Computed values

## N-adsorbed Rh(100) (θ = 3.5 N/nm², initially adsorbate-free surface), removal of one surface atom as Rh(g), 1.15 nm² supercell
r2SCAN+rVV10 results
remark: not checked against measurements; an upper bound; its electronic state is in doubt
E_rem, lowest value among the sites found, any ligands sourced from the surface: 6.31 eV

## 4H-SiC(000-1), with one H on each top C atom, after replacing 12.2 H per nm² by Br, removal of one surface atom as SiBr(g), 0.98 nm² cell
HSE06//r2SCAN+rVV10 results
remark: not checked against measurements; a rebuilt layer, which a real surface needn't reach; an upper bound; on the hexagonally stacked one of this polytype's two terraces
E_rem, lowest value among the sites found, any ligands sourced from the surface: 4.72 eV

## Si(111)-(2×2) with adatoms and rest atoms and 2.0 HCl nm⁻² adsorbed on the initially clean surface, removal of one surface atom as SiCl(g), 1.53 nm² supercell
rev-vdW-DF2//r2SCAN+rVV10 results
remark: not checked against measurements; a rebuilt layer, which a real surface needn't reach; an upper bound
E_rem, lowest value among the sites found, any ligands sourced from the surface: 4.61 eV

## GaN(10-10), with one F on each top Ga and one H on each top N, after adsorbing 1.0 HF per nm², removal of one surface atom as NH3(g), 0.99 nm² cell
r2SCAN+rVV10 results
remark: not checked against measurements; an upper bound
E_rem, lowest value among the sites found, any ligands sourced from the surface: 2.77 eV